DFT results

Compound & Symmetry & Functional & Remark & Enthalpy of mixing ΔH$_{mix}$ from the Pm$\bar{3}$m end members ScAu and ScCu [meV/atom] \\
\hline
AuCu$_3$Sc$_4$ & #229 & rSCAN & doubtful: it includes the strain energy of another functional's geometry & 1.735 \\
Sc4CuAu3 & Im-3m & GGA-PBEsol & doubtful: the cell and its end members may not have kept one structure & 0.956 \\